We ran B3LYP-D4/C-PCM on the first transition state in the aqueous cleavage of the Si-O bond of SiH2(OSiH3)-OSiH3 (a cluster model of hydrogen silsesquioxane) by water (3 further explicit waters, in pure water, associative path; at this point: Si-O forms) (remark: the vibrations don't confirm a saddle) and found that its Si–O distance to the leaving group is 1.657 angstrom, its magnitude of the imaginary vibrational frequency is 26 cm^-1, its forming Si–O bond distance is 2.232 angstrom and its entering group–reaction centre–leaving group angle is 84 °.

When the first transition state in the aqueous cleavage of the Si-O bond of Si(OH)2-O in the ring Si(OH)2O(SiH2O)2 (a cluster model of strained SiO2) by water (helped by H3PO4) (3 further explicit waters, etchant at 1 mol/L, associative path; at this point: Si-O forms) is calculated with B3LYP-D4/C-PCM, the Si–O distance to the leaving group is 1.705 angstrom, the magnitude of the imaginary vibrational frequency is 119 cm^-1, the forming Si–O bond distance is 2.312 angstrom and the entering group–reaction centre–leaving group angle is 175 °.

When the first intermediate in the aqueous cleavage of the Si-O bond of Si(NH2)3-OSiH3 (a cluster model of silicon oxynitride) by HF2⁻ (3 further explicit waters, etchant at 1 mol/L, associative path; at this point: adduct) is calculated with B3LYP-D4/C-PCM, the Si–O distance to the leaving group is 1.696 angstrom, the interatomic distance between Si and F in the new bond is 1.727 angstrom and the angle between the newly formed bond and the leaving-group bond is 91 °.

When the third transition state in the aqueous cleavage of the Si-O bond of Si-OH at a corner of the cube Si8O12, whose other corners bear H (a cluster model of SiO2) by HF with H3O⁺ (3 further explicit waters, etchant at 1 mol/L, its parts already together, associative path; at this point: Si-O breaks) is calculated with B3LYP-D4/C-PCM, the Si–O distance to the leaving group is 2.290 angstrom and the magnitude of the imaginary vibrational frequency is 146 cm^-1.

When the first intermediate in the aqueous cleavage of the Si-O bond of Si(OH)2-O in the ring Si(OH)2O(SiH2O)4 (a cluster model of SiO2) by HF with H3O⁺ (3 further explicit waters, etchant at 1 mol/L, its parts already together, associative path; at this point: adduct) is calculated with B3LYP-D4/C-PCM, the Si–O distance to the leaving group is 1.767 angstrom, the interatomic distance between Si and F in the new bond is 1.726 angstrom and the angle between the newly formed bond and the leaving-group bond is 176 °.

When the third transition state in the aqueous cleavage of the Si-O bond of Si(OSi(OH)3)2(OH)-OSi(OH)3 (a cluster model of SiO2) by OH⁻ (3 further explicit waters, etchant at 1 mol/L, associative path; at this point: Si-O breaks) is calculated with B3LYP-D4/C-PCM, the Si–O distance to the leaving group is 2.271 angstrom and the magnitude of the imaginary vibrational frequency is 163 cm^-1.

We ran B3LYP-D4/C-PCM on the fifth transition state in the aqueous cleavage of the Si-O bond of Si(NH2)2(OH)-OSiH3 (a cluster model of silicon oxynitride) by water (helped by H3PO4) (3 further explicit waters, etchant at 1 mol/L, associative path; at this point: Si-O breaks) and found that its Si–O distance to the leaving group is 1.671 angstrom and its magnitude of the imaginary vibrational frequency is 68 cm^-1.

When the first transition state in the aqueous cleavage of the Si-O bond of Si(OH)3-OHf(OH)3 (a cluster model of a silicate of Hf) by HF (3 further explicit waters, etchant at 1 mol/L, associative path; at this point: Si-F forms) is calculated with B3LYP-D4/C-PCM, the Si–O distance to the leaving group is 1.623 angstrom, the magnitude of the imaginary vibrational frequency is 152 cm^-1, the forming Si–F bond distance is 2.075 angstrom and the entering group–reaction centre–leaving group angle is 87 °.

We ran B3LYP-D4/C-PCM on the first intermediate in the aqueous cleavage of the Si-O bond of SiF3-OAs(OH)2 (a cluster model of arsenic-doped oxide) by H3PO4 (3 further explicit waters, etchant at 1 mol/L, associative path; at this point: adduct) and found that its Si–O distance to the leaving group is 1.647 angstrom.

When the second transition state in the aqueous cleavage of the Si-O bond of Si(OH)3-OSn(OH)3 (a cluster model of a silicate of Sn) by HF2⁻ (3 further explicit waters, etchant at 1 mol/L, associative path; at this point: H transfer) is calculated with B3LYP-D4/C-PCM, the Si–O distance to the leaving group is 1.635 angstrom and the magnitude of the imaginary vibrational frequency is 648 cm^-1.

We ran B3LYP-D4/C-PCM on the intermediate in the aqueous cleavage of the Si-O bond of Si(OSiH3)3-OH (a cluster model of SiO2) by H2O2 (keeping its O-O bond) (3 further explicit waters, etchant at 1 mol/L, associative path; at this point: adduct) and found that its Si–O distance to the leaving group is 1.883 angstrom.

When the second transition state in the aqueous cleavage of the Si-O bond of Si(OSiH3)2(CH3)-OSiH3 (a cluster model of a low-k organosilicate) by HO2⁻ (keeping its O-O bond) (3 further explicit waters, etchant at 1 mol/L, associative path; at this point: Si-O breaks) is calculated with B3LYP-D4/C-PCM, the Si–O distance to the leaving group is 2.402 angstrom and the magnitude of the imaginary vibrational frequency is 140 cm^-1.

We ran B3LYP-D4/C-PCM on the first transition state in the aqueous cleavage of the Si-O bond of Si(CH3)2(OH)-OSi(OH)3 (a cluster model of a low-k organosilicate) by acid hydrolysis with H3O⁺ (3 further explicit waters, etchant at 1 mol/L, associative path; at this point: Si-O forms and H transfer) and found that its Si–O distance to the leaving group is 1.822 angstrom, its magnitude of the imaginary vibrational frequency is 436 cm^-1, its forming Si–O bond distance is 2.251 angstrom and its entering group–reaction centre–leaving group angle is 170 °.

When transition state 3 of the SiF3-OSiH3 + NH2O⁻ reaction in water (Si–O scission pathway, cluster model of SiO2) (3 further explicit waters, etchant at 1 mol/L, associative path; at this point: Si-N breaks) is calculated with B3LYP-D4/C-PCM, the Si–O distance to the leaving group is 1.666 angstrom and the magnitude of the imaginary vibrational frequency is 77 cm^-1.

We ran ωB97X-D3(BJ) on the product complex of the gas-phase ligand exchange Al(CH3CH(CH3)O)(CH3)2 + Si2H6 → AlH(CH3)2 + CH3CH(CH3)OSiH2SiH3 (singlet) and found that its distance between the Si and O atoms that become bonded in the reaction is 1.71 angstrom and its Mayer bond order (MBO) of the Si–O bond created during the reaction is 0.85.

When the intermediate in the aqueous cleavage of the Si-O bond of Si(CH3)2F-OSiH3 (a cluster model of a low-k organosilicate) by acid hydrolysis with H3O⁺ (3 further explicit waters, etchant at 1 mol/L, associative path; at this point: adduct) is calculated with B3LYP-D4/C-PCM (remark: a structure keeps a stray imaginary mode), the Si–O distance to the leaving group is 2.063 angstrom.